Calculated properties

Within optB88-vdW//rev-vdW-DF2, the reaction of W(C₆H₆)₂(g) with 2 SiCl₄(g) and 4 H₂(g) to give WSi₂(s), 2 C₆H₆(g) and 8 HCl(g) (remark: this method missed its lab check, putting depositions too far uphill) is found to have a ΔE_elec of reaction of 2.95 eV, a free energy of reaction, ΔGr, at 200 °C and a partial pressure of 1 bar for each gas of 0.67 eV, a free energy of reaction, ΔGr, at 300 °C and a partial pressure of 1 bar for each gas of 0.19 eV and a free energy of reaction, ΔGr, at 400 °C and a partial pressure of 1 bar for each gas of -0.29 eV.
the reaction IrCp(CO)2(g) + 2 Al(C2H5)3(g) → IrAl(s) + AlCp(g) + 3 C2H4(g) + 3 C2H6(g) + 2 CO(g) was studied in RPBE//rev-vdW-DF2 (remark: this method missed its lab check, putting depositions too far uphill), where its ΔE_elec of reaction equals -0.05 eV, its free energy of reaction, ΔGr, at 200 °C and a partial pressure of 1 bar for each gas equals -3.96 eV, its free energy of reaction, ΔGr, at 300 °C and a partial pressure of 1 bar for each gas equals -4.72 eV and its free energy of reaction, ΔGr, at 400 °C and a partial pressure of 1 bar for each gas equals -5.45 eV.
the reaction 2 Ni(acac)2(g) + SiHCl3(g) + 3 H2(g) → Ni2Si(s) + 4 CH3C(O)CHCCH2(g) + 3 HCl(g) + 4 H2O(g) (acac: acetylacetonate) was studied in RPBE//rev-vdW-DF2 (remark: this method missed its lab check, putting depositions too far uphill), where its ΔE_elec of reaction equals 5.91 eV, its free energy of reaction, ΔGr, at 200 °C and a partial pressure of 1 bar for each gas equals 1.05 eV, its free energy of reaction, ΔGr, at 300 °C and a partial pressure of 1 bar for each gas equals 0.08 eV and its free energy of reaction, ΔGr, at 400 °C and a partial pressure of 1 bar for each gas equals -0.89 eV.
the reaction Pt(MeCp)(CH3)3(g) + SiH3CH3(g) → PtSi(s) + cyclo[C(CH2)CHCHCHCH](g) + 2 C2H4(g) + 4 H2(g) was studied in RPBE//rev-vdW-DF2 (remark: this method missed its lab check, putting depositions too far uphill), where its ΔE_elec of reaction equals 0.93 eV, its free energy of reaction, ΔGr, at 200 °C and a partial pressure of 1 bar for each gas equals -2.60 eV, its free energy of reaction, ΔGr, at 300 °C and a partial pressure of 1 bar for each gas equals -3.20 eV and its free energy of reaction, ΔGr, at 400 °C and a partial pressure of 1 bar for each gas equals -3.80 eV.
the reaction RhCp(CO)2(g) + 5 O2(g) → Rh(s) + 5 CO2(g) + 2 CO(g) + 5/2 H2(g) was studied in rev-vdW-DF2 (remark: this method missed its lab check, putting depositions too far uphill), where its ΔE_elec of reaction equals -18.99 eV, its free energy of reaction, ΔGr, at 200 °C and a partial pressure of 1 bar for each gas equals -21.31 eV, its free energy of reaction, ΔGr, at 300 °C and a partial pressure of 1 bar for each gas equals -21.71 eV and its free energy of reaction, ΔGr, at 400 °C and a partial pressure of 1 bar for each gas equals -22.13 eV.
Within r2SCAN+rVV10//rev-vdW-DF2, the reaction Ir(EtCp)(CO)2(g) → Ir(s) + 23/4 C(s) + CO2(g) + 9/4 CH4(g) (remark: this method missed its lab check, putting depositions too far uphill) is found to have a ΔE_elec of reaction of -3.87 eV, a free energy of reaction, ΔGr, at 200 °C and a partial pressure of 1 bar for each gas of -5.07 eV, a free energy of reaction, ΔGr, at 300 °C and a partial pressure of 1 bar for each gas of -5.30 eV and a free energy of reaction, ΔGr, at 400 °C and a partial pressure of 1 bar for each gas of -5.51 eV.
Within r2SCAN+rVV10//rev-vdW-DF2, the reaction Mo(CH2CHCH2)4(g) + (CH3)3CNH2(g) → Mo(s) + 14/3 CH3CHCH2(g) + CH3CN(g) (remark: this method missed its lab check, putting depositions too far uphill) is found to have a ΔE_elec of reaction of 0.84 eV, a free energy of reaction, ΔGr, at 200 °C and a partial pressure of 1 bar for each gas of -2.98 eV, a free energy of reaction, ΔGr, at 300 °C and a partial pressure of 1 bar for each gas of -3.71 eV and a free energy of reaction, ΔGr, at 400 °C and a partial pressure of 1 bar for each gas of -4.43 eV.
the reaction 8/3 RhAl(s) + Rh(acac)(CO)2(g) → 4/3 Al2O3(s) + 11/3 Rh(s) + 21/4 C(s) + 7/4 CH4(g) (acac: acetylacetonate) was studied in RPBE//rev-vdW-DF2 (remark: this method missed its lab check, putting depositions too far uphill), where its ΔE_elec of reaction equals -6.99 eV, its free energy of reaction, ΔGr, at 200 °C and a partial pressure of 1 bar for each gas equals -6.58 eV, its free energy of reaction, ΔGr, at 300 °C and a partial pressure of 1 bar for each gas equals -6.47 eV and its free energy of reaction, ΔGr, at 400 °C and a partial pressure of 1 bar for each gas equals -6.36 eV.
Within rev-vdW-DF2, the reaction 5 TaN(s) + (CH3)3CNH2(g) → Ta5N6(s) + 5/4 C(s) + 11/4 CH4(g) (remark: not checked against measurements) is found to have a ΔE_elec of reaction of -1.38 eV, a free energy of reaction, ΔGr, at 200 °C and a partial pressure of 1 bar for each gas of -2.75 eV, a free energy of reaction, ΔGr, at 300 °C and a partial pressure of 1 bar for each gas of -2.98 eV and a free energy of reaction, ΔGr, at 400 °C and a partial pressure of 1 bar for each gas of -3.21 eV.
the reaction NbCp(CO)4(g) + 2 SiH3N(CH3)2(g) → NbSi2(s) + 2 CH3NCH2(g) + 5/3 CH3CCH(g) + 4 CO(g) + 19/6 H2(g) was studied in rev-vdW-DF2 (remark: this method missed its lab check, putting depositions too far uphill), where its ΔE_elec of reaction equals 7.08 eV, its free energy of reaction, ΔGr, at 200 °C and a partial pressure of 1 bar for each gas equals 1.20 eV, its free energy of reaction, ΔGr, at 300 °C and a partial pressure of 1 bar for each gas equals 0.11 eV and its free energy of reaction, ΔGr, at 400 °C and a partial pressure of 1 bar for each gas equals -0.97 eV.
Within r2SCAN+rVV10//rev-vdW-DF2, the reaction Ni(tmeda)Cl2(g) + H2(g) → Ni(s) + tmeda(g) + 2 HCl(g) (tmeda: tetramethylethylenediamine) (remark: this method missed its lab check, putting depositions too far uphill) is found to have a ΔE_elec of reaction of 1.41 eV, a free energy of reaction, ΔGr, at 200 °C and a partial pressure of 1 bar for each gas of 0.42 eV, a free energy of reaction, ΔGr, at 300 °C and a partial pressure of 1 bar for each gas of 0.23 eV and a free energy of reaction, ΔGr, at 400 °C and a partial pressure of 1 bar for each gas of 0.05 eV.
Within RPBE//rev-vdW-DF2, the reaction 5 Al(CH3)3(g) + TiF4(g) → TiAl(s) + 4 Al(CH3)2F(g) + 7 CH3(g) (remark: this method missed its lab check, putting depositions too far uphill) is found to have a ΔE_elec of reaction of 11.12 eV, a free energy of reaction, ΔGr, at 200 °C and a partial pressure of 1 bar for each gas of 7.27 eV, a free energy of reaction, ΔGr, at 300 °C and a partial pressure of 1 bar for each gas of 6.58 eV and a free energy of reaction, ΔGr, at 400 °C and a partial pressure of 1 bar for each gas of 5.90 eV.
Within RPBE//rev-vdW-DF2, the reaction Ir(EtCp)(cod)(g) + 9/4 (CH3)3CNH2(g) → Ir(s) + 87/8 C2H4(g) + 9/4 HCN(g) (cod: 1,5-cyclooctadiene) (remark: this method missed its lab check, putting depositions too far uphill) is found to have a ΔE_elec of reaction of 8.41 eV, a free energy of reaction, ΔGr, at 200 °C and a partial pressure of 1 bar for each gas of -0.69 eV, a free energy of reaction, ΔGr, at 300 °C and a partial pressure of 1 bar for each gas of -2.37 eV and a free energy of reaction, ΔGr, at 400 °C and a partial pressure of 1 bar for each gas of -4.04 eV.
the reaction RuOF4(g) + 2 NH3(g) → Ru(s) + N2(g) + H2O(g) + 4 HF(g) was studied in r2SCAN+rVV10//rev-vdW-DF2 (remark: this method missed its lab check, putting depositions too far uphill), where its ΔE_elec of reaction equals -2.89 eV, its free energy of reaction, ΔGr, at 200 °C and a partial pressure of 1 bar for each gas equals -5.01 eV, its free energy of reaction, ΔGr, at 300 °C and a partial pressure of 1 bar for each gas equals -5.41 eV and its free energy of reaction, ΔGr, at 400 °C and a partial pressure of 1 bar for each gas equals -5.81 eV.
Within RPBE//rev-vdW-DF2, the reaction 1.321 TaSi2(s) + TaI5(g) → 0.4643 Ta5Si3(s) + 5/4 SiI4(g) (remark: this method missed its lab check, putting depositions too far uphill) is found to have a ΔE_elec of reaction of -0.20 eV, a free energy of reaction, ΔGr, at 200 °C and a partial pressure of 1 bar for each gas of -0.38 eV, a free energy of reaction, ΔGr, at 300 °C and a partial pressure of 1 bar for each gas of -0.41 eV and a free energy of reaction, ΔGr, at 400 °C and a partial pressure of 1 bar for each gas of -0.44 eV.
the reaction 4 PtSi(s) + PtCl2(CO)2(g) → 5/2 Pt2Si(s) + SiO2(s) + 2 C(s) + 1/2 SiCl4(g) was studied in optB88-vdW//rev-vdW-DF2 (remark: this method missed its lab check, putting depositions too far uphill), where its ΔE_elec of reaction equals -7.96 eV, its free energy of reaction, ΔGr, at 200 °C and a partial pressure of 1 bar for each gas equals -6.94 eV, its free energy of reaction, ΔGr, at 300 °C and a partial pressure of 1 bar for each gas equals -6.74 eV and its free energy of reaction, ΔGr, at 400 °C and a partial pressure of 1 bar for each gas equals -6.54 eV.
Within RPBE//rev-vdW-DF2, the reaction 2 RuAl(s) + Al(CH3CH(CH2)CH3)3(g) → Ru2Al3(s) + 21/4 C(s) + 27/4 CH4(g) (remark: this method missed its lab check, putting depositions too far uphill) is found to have a ΔE_elec of reaction of -3.77 eV, a free energy of reaction, ΔGr, at 200 °C and a partial pressure of 1 bar for each gas of -7.59 eV, a free energy of reaction, ΔGr, at 300 °C and a partial pressure of 1 bar for each gas of -8.30 eV and a free energy of reaction, ΔGr, at 400 °C and a partial pressure of 1 bar for each gas of -8.98 eV.
Within RPBE//rev-vdW-DF2, the reaction 2 IrF6(g) + 15 AlH(CH3)2(g) → Ir2Al9(s) + 6 Al(CH3)F2(g) + 9 CH3(g) + 15 CH4(g) (remark: this method missed its lab check, putting depositions too far uphill) is found to have a ΔE_elec of reaction of -34.72 eV, a free energy of reaction, ΔGr, at 200 °C and a partial pressure of 1 bar for each gas of -39.43 eV, a free energy of reaction, ΔGr, at 300 °C and a partial pressure of 1 bar for each gas of -40.58 eV and a free energy of reaction, ΔGr, at 400 °C and a partial pressure of 1 bar for each gas of -41.67 eV.
the reaction 8/7 MoSi2(s) + MoI4(g) → 3/7 Mo5Si3(s) + SiI4(g) was studied in RPBE//rev-vdW-DF2 (remark: this method missed its lab check, putting depositions too far uphill), where its ΔE_elec of reaction equals -0.91 eV, its free energy of reaction, ΔGr, at 200 °C and a partial pressure of 1 bar for each gas equals -0.82 eV, its free energy of reaction, ΔGr, at 300 °C and a partial pressure of 1 bar for each gas equals -0.80 eV and its free energy of reaction, ΔGr, at 400 °C and a partial pressure of 1 bar for each gas equals -0.78 eV.
the reaction Ni(iPr-amd)2(g) + 2 SiH3CH3(g) → NiSi2(s) + 2 CH3CH(CH3)NC(CH3)NC(CH3)CH3(g) + 3 H2(g) + 2 CH4(g) (iPr-amd: N,N'-diisopropylacetamidinate) was studied in RPBE//rev-vdW-DF2 (remark: this method missed its lab check, putting depositions too far uphill), where its ΔE_elec of reaction equals -1.52 eV, its free energy of reaction, ΔGr, at 200 °C and a partial pressure of 1 bar for each gas equals -4.38 eV, its free energy of reaction, ΔGr, at 300 °C and a partial pressure of 1 bar for each gas equals -4.91 eV and its free energy of reaction, ΔGr, at 400 °C and a partial pressure of 1 bar for each gas equals -5.45 eV.
the reaction Cu(hfac)(vtms)(g) + 3 Al(CH3)3(g) → CuAl2(s) + Al(hfac)(CH3)2(g) + vtms(g) + 7/8 CH3CCH(g) + 35/8 CH4(g) (hfac: hexafluoroacetylacetonate, vtms: vinyltrimethylsilane, SiC5H12) was studied in RPBE//rev-vdW-DF2 (remark: this method missed its lab check, putting depositions too far uphill), where its ΔE_elec of reaction equals -2.83 eV, its free energy of reaction, ΔGr, at 200 °C and a partial pressure of 1 bar for each gas equals -4.21 eV, its free energy of reaction, ΔGr, at 300 °C and a partial pressure of 1 bar for each gas equals -4.50 eV and its free energy of reaction, ΔGr, at 400 °C and a partial pressure of 1 bar for each gas equals -4.77 eV.
Within rev-vdW-DF2, the reaction 2 RuCl2(CO)3(g) + 13/3 SiH3N(CH3)2(g) → Ru2Si3(s) + 4/3 SiHCl3(g) + 13/3 CH3NCH2(g) + 6 CO(g) + 8 H2(g) (remark: this method missed its lab check, putting depositions too far uphill) is found to have a ΔE_elec of reaction of 4.06 eV, a free energy of reaction, ΔGr, at 200 °C and a partial pressure of 1 bar for each gas of -5.26 eV, a free energy of reaction, ΔGr, at 300 °C and a partial pressure of 1 bar for each gas of -6.93 eV and a free energy of reaction, ΔGr, at 400 °C and a partial pressure of 1 bar for each gas of -8.60 eV.
Within rev-vdW-DF2, the reaction 10/13 Al3Ta(s) + Ta(CH3)3Cl2(g) → 0.4103 Al4C3(s) + 23/13 TaC(s) + 1/3 [AlCl3]2(g) + 9/2 H2(g) (remark: this method missed its lab check, putting depositions too far uphill) is found to have a ΔE_elec of reaction of -2.24 eV, a free energy of reaction, ΔGr, at 200 °C and a partial pressure of 1 bar for each gas of -4.82 eV, a free energy of reaction, ΔGr, at 300 °C and a partial pressure of 1 bar for each gas of -5.19 eV and a free energy of reaction, ΔGr, at 400 °C and a partial pressure of 1 bar for each gas of -5.57 eV.
Within optB88-vdW//rev-vdW-DF2, the reaction 7 Al(CH3CH(CH2)CH3)3(g) + Ti(N(CH3)2)4(g) → Al3Ti(s) + 4 Al(CH3CH(CH2)CH3)2(N(CH3)2)(g) + 13/2 CH3CH(CH3)CH3(g) + 13/2 CH3C(CH2)CH3(g) (remark: this method missed its lab check, putting depositions too far uphill) is found to have a ΔE_elec of reaction of -0.68 eV, a free energy of reaction, ΔGr, at 200 °C and a partial pressure of 1 bar for each gas of -7.19 eV, a free energy of reaction, ΔGr, at 300 °C and a partial pressure of 1 bar for each gas of -8.49 eV and a free energy of reaction, ΔGr, at 400 °C and a partial pressure of 1 bar for each gas of -9.76 eV.
Within optB88-vdW//rev-vdW-DF2, the reaction NbF5(g) + 5/3 SiH3CH3(g) → Nb(s) + 5/3 SiF3CH3(g) + 5/2 H2(g) (remark: this method missed its lab check, putting depositions too far uphill) is found to have a ΔE_elec of reaction of -2.02 eV, a free energy of reaction, ΔGr, at 200 °C and a partial pressure of 1 bar for each gas of -2.71 eV, a free energy of reaction, ΔGr, at 300 °C and a partial pressure of 1 bar for each gas of -2.84 eV and a free energy of reaction, ΔGr, at 400 °C and a partial pressure of 1 bar for each gas of -2.98 eV.
Within rev-vdW-DF2, the reaction Ru(acac)2(CO)2(g) + 10 SiHCl3(g) → RuSi(s) + 5 SiCl4(g) + 4 SiCl2(g) + 5 C2H2(g) + 2 CO(g) + 2 H2(g) + 2 HCl(g) + 4 H2O(g) (acac: acetylacetonate) (remark: this method missed its lab check, putting depositions too far uphill) is found to have a ΔE_elec of reaction of 19.83 eV, a free energy of reaction, ΔGr, at 200 °C and a partial pressure of 1 bar for each gas of 9.81 eV, a free energy of reaction, ΔGr, at 300 °C and a partial pressure of 1 bar for each gas of 7.89 eV and a free energy of reaction, ΔGr, at 400 °C and a partial pressure of 1 bar for each gas of 5.98 eV.
the reaction 7/4 CoSi2(s) + SiH3N(CH3)2(g) → 1/4 Si3N4(s) + 7/4 CoSi(s) + 2 SiC(s) + 9/2 H2(g) was studied in r2SCAN+rVV10//rev-vdW-DF2 (remark: not checked against measurements), where its ΔE_elec of reaction equals -1.90 eV, its free energy of reaction, ΔGr, at 200 °C and a partial pressure of 1 bar for each gas equals -4.12 eV, its free energy of reaction, ΔGr, at 300 °C and a partial pressure of 1 bar for each gas equals -4.44 eV and its free energy of reaction, ΔGr, at 400 °C and a partial pressure of 1 bar for each gas equals -4.76 eV.
Within optB88-vdW//rev-vdW-DF2, the reaction 3 MoH2Cp2(g) + 1/2 Si2H6(g) → Mo3Si(s) + 6 CpH(g) + 3/2 H2(g) (remark: this method missed its lab check, putting depositions too far uphill) is found to have a ΔE_elec of reaction of -0.76 eV, a free energy of reaction, ΔGr, at 200 °C and a partial pressure of 1 bar for each gas of -3.63 eV, a free energy of reaction, ΔGr, at 300 °C and a partial pressure of 1 bar for each gas of -4.26 eV and a free energy of reaction, ΔGr, at 400 °C and a partial pressure of 1 bar for each gas of -4.87 eV.
the reaction 3 Ir(EtCp)(cod)(g) + 5 SiH4(g) → Ir3Si5(s) + 3 cyclo[C(CHCH3)CHCHCHCH](g) + 6 C2H4(g) + 3 C2H2(g) + 5/2 H2(g) + 6 CH4(g) (cod: 1,5-cyclooctadiene) was studied in r2SCAN+rVV10//rev-vdW-DF2 (remark: this method missed its lab check, putting depositions too far uphill), where its ΔE_elec of reaction equals 0.47 eV, its free energy of reaction, ΔGr, at 200 °C and a partial pressure of 1 bar for each gas equals -9.72 eV, its free energy of reaction, ΔGr, at 300 °C and a partial pressure of 1 bar for each gas equals -11.80 eV and its free energy of reaction, ΔGr, at 400 °C and a partial pressure of 1 bar for each gas equals -13.88 eV.
the reaction 3 Al(N(CH3)2)3(g) + Ni(CH2CHCH2)Cp(g) → NiAl3(s) + 17/5 CpH(g) + 9 HCN(g) + 173/10 H2(g) was studied in r2SCAN+rVV10//rev-vdW-DF2 (remark: this method missed its lab check, putting depositions too far uphill), where its ΔE_elec of reaction equals 25.57 eV, its free energy of reaction, ΔGr, at 200 °C and a partial pressure of 1 bar for each gas equals 4.45 eV, its free energy of reaction, ΔGr, at 300 °C and a partial pressure of 1 bar for each gas equals 0.95 eV and its free energy of reaction, ΔGr, at 400 °C and a partial pressure of 1 bar for each gas equals -2.57 eV.
Within optB88-vdW//rev-vdW-DF2, the reaction TaCp(CO)4(g) + Si2H6(g) → TaSi2(s) + 5/2 C2H4(g) + 4 CO(g) + 1/2 H2(g) (remark: this method missed its lab check, putting depositions too far uphill) is found to have a ΔE_elec of reaction of 2.30 eV, a free energy of reaction, ΔGr, at 200 °C and a partial pressure of 1 bar for each gas of -1.06 eV, a free energy of reaction, ΔGr, at 300 °C and a partial pressure of 1 bar for each gas of -1.76 eV and a free energy of reaction, ΔGr, at 400 °C and a partial pressure of 1 bar for each gas of -2.44 eV.
Within r2SCAN+rVV10//rev-vdW-DF2, the reaction 26 NiSi(s) + Ni(dmap)2(g) → 27/2 Ni2Si(s) + 1/2 Si3N4(s) + SiO2(s) + 10 SiC(s) + 12 H2(g) (dmap: 1-dimethylamino-2-propoxide) (remark: this method missed its lab check, putting depositions too far uphill) is found to have a ΔE_elec of reaction of -8.99 eV, a free energy of reaction, ΔGr, at 200 °C and a partial pressure of 1 bar for each gas of -17.53 eV, a free energy of reaction, ΔGr, at 300 °C and a partial pressure of 1 bar for each gas of -18.79 eV and a free energy of reaction, ΔGr, at 400 °C and a partial pressure of 1 bar for each gas of -20.03 eV.